La1 Pt1 Si3 (space group I4mm) by r²SCAN => d$_{NN}$(Pt–Si) 2.43 Å, d$_{NN}$(La–Si) 3.17 Å
Cs3 Ga4 In5 (space group I-4m2) by r²SCAN => d$_{NN}$(Ga–Ga) 2.47 Å, d$_{NN}$(In–Ga) 2.76 Å, d$_{NN}$(Cs–In) 3.85 Å, d$_{NN}$(Cs–Ga) 3.90 Å
yttrium(III) sulfate (space group Pbcn) by r²SCAN => d$_{NN}$(S–O) 1.47 Å, d$_{NN}$(Y–O) 2.22 Å
C$_4$H$_{20}$MnN$_2$O$_{10}$S$_2$ (space group P-1) by r²SCAN+U+rVV10 => d$_{NN}$(H–O) 0.98 Å, d$_{NN}$(N–H) 1.05 Å, d$_{NN}$(H–C) 1.09 Å, d$_{NN}$(O–S) 1.54 Å, d$_{NN}$(Mn–O) 2.17 Å
Rb4CeU3Te8 (space group R-3m) by r²SCAN+rVV10 => d$_{NN}$(U–Te) 3.19 Å, d$_{NN}$(Ce–Te) 3.21 Å, d$_{NN}$(Rb–Te) 3.62 Å
Ca1 O4 Sb2 (space group P4$_2$/mbc) by r²SCAN => d$_{NN}$(Sb–O) 1.91 Å, d$_{NN}$(Ca–O) 2.28 Å
Ce1 F6 Sr1 (space group Fm-3m) by r²SCAN => d$_{NN}$(Ce–F) 2.17 Å, d$_{NN}$(Sr–F) 2.42 Å
Ba1 Cr1 F7 (space group P2$_1$/c) by r²SCAN+U => d$_{NN}$(Cr–F) 1.76 Å, d$_{NN}$(F–F) 1.96 Å, d$_{NN}$(Ba–F) 2.61 Å
Ag2 Cu2 Pd5 (space group P-1) by r²SCAN => d$_{NN}$(Pd–Cu) 2.68 Å, d$_{NN}$(Pd–Pd) 2.70 Å, d$_{NN}$(Cu–Ag) 2.71 Å
ScPt5Zn4 (space group P4/mmm) by r²SCAN => d$_{NN}$(Pt–Zn) 2.64 Å, d$_{NN}$(Sc–Pt) 2.81 Å
C3H4KN9O3 (space group P-1) by r²SCAN+rVV10 => d$_{NN}$(K–N) 2.75 Å
Ag2 Cu1 Mg1 (space group I4/mmm) by r²SCAN => d$_{NN}$(Cu–Ag) 2.81 Å, d$_{NN}$(Mg–Ag) 2.81 Å
B2 Ge1 Ru5 Zr2 (space group P4/mbm) by r²SCAN => d$_{NN}$(Ru–B) 2.21 Å, d$_{NN}$(Ru–Ge) 2.60 Å, d$_{NN}$(Zr–B) 2.66 Å
Cl5 Fr2 P1 (space group I4mm) by r²SCAN+rVV10 => d$_{NN}$(P–Cl) 2.09 Å, d$_{NN}$(Fr–Cl) 3.59 Å
CaRhZn2 (space group Cmcm) by r²SCAN => d$_{NN}$(Rh–Zn) 2.54 Å, d$_{NN}$(Ca–Rh) 2.90 Å
LaFe2Al3 (space group Cmcm) by r²SCAN => d$_{NN}$(Fe–Al) 2.49 Å, d$_{NN}$(La–Al) 3.22 Å
Sr3Ag3Al2 (space group Pnma) by r²SCAN => d$_{NN}$(Ag–Al) 2.58 Å, d$_{NN}$(Sr–Ag) 3.17 Å
TlAg2ReBr8 (space group P2/m) by r²SCAN+rVV10 => d$_{NN}$(Re–Br) 2.51 Å, d$_{NN}$(Ag–Br) 2.76 Å, d$_{NN}$(Tl–Br) 2.94 Å
Ag1 Ir1 Sr6 (space group P-31c) by r²SCAN => d$_{NN}$(Sr–Ir) 2.94 Å, d$_{NN}$(Sr–Ag) 3.21 Å
Lu1 O7 P2 Rb1 (space group P2$_1$/c) by r²SCAN => d$_{NN}$(P–O) 1.50 Å, d$_{NN}$(Lu–O) 2.15 Å, d$_{NN}$(Rb–O) 2.94 Å
Br2 P1 Pu1 Tb1 (space group P3m1) by r²SCAN+rVV10 => d$_{NN}$(Tb–P) 2.77 Å, d$_{NN}$(Pu–P) 2.82 Å, d$_{NN}$(Tb–Br) 2.93 Å, d$_{NN}$(Pu–Br) 2.98 Å
Ba1 Ca1 O6 Sn2 (space group Pmc2$_1$) by r²SCAN => d$_{NN}$(Sn–O) 2.03 Å, d$_{NN}$(Ca–O) 2.40 Å, d$_{NN}$(Ba–O) 2.60 Å
Ge2 La1 Ta2 (space group I4/mmm) by r²SCAN => d$_{NN}$(Ge–Ge) 2.64 Å, d$_{NN}$(Ta–Ge) 2.69 Å, d$_{NN}$(La–Ge) 3.20 Å
Ag1 Cu2 Mg2 Zn5 (space group P4/mbm) by r²SCAN => d$_{NN}$(Cu–Zn) 2.43 Å, d$_{NN}$(Mg–Cu) 2.55 Å, d$_{NN}$(Ag–Zn) 2.77 Å
La1 O12 W4 (space group Im-3m) by r²SCAN+U => d$_{NN}$(W–O) 1.93 Å, d$_{NN}$(La–O) 2.67 Å
C$_{17}$H$_{12}$BrNO (space group P-1) by r²SCAN+rVV10 => d$_{NN}$(H–N) 1.01 Å, d$_{NN}$(C–H) 1.08 Å, d$_{NN}$(C–O) 1.23 Å, d$_{NN}$(C–C) 1.37 Å, d$_{NN}$(C–Br) 1.90 Å
Mn2 Ti3 (space group P4/mmm) by r²SCAN => d$_{NN}$(Ti–Mn) 2.57 Å, d$_{NN}$(Ti–Ti) 2.87 Å
Fe1 Ga3 Ge2 Hf3 (space group P-62m) by r²SCAN => d$_{NN}$(Fe–Ga) 2.49 Å, d$_{NN}$(Ga–Ge) 2.61 Å, d$_{NN}$(Hf–Fe) 2.61 Å
Cr2 Ir1 Rh9 (space group P4/mmm) by r²SCAN => d$_{NN}$(Cr–Rh) 2.66 Å, d$_{NN}$(Rh–Ir) 2.68 Å, d$_{NN}$(Rh–Rh) 2.68 Å
F6 Fr2 K1 La1 (space group Fm-3m) by r²SCAN => d$_{NN}$(La–F) 2.32 Å, d$_{NN}$(K–F) 2.56 Å, d$_{NN}$(Fr–F) 3.45 Å
Au3 In1 (space group Pm-3m) by r²SCAN => d$_{NN}$(Au–Au) 2.96 Å, d$_{NN}$(Au–In) 2.96 Å
Ba4AsSBr2 (space group P2/m) by r²SCAN+rVV10 => d$_{NN}$(Ba–S) 3.17 Å, d$_{NN}$(Ba–As) 3.18 Å, d$_{NN}$(Ba–Br) 3.40 Å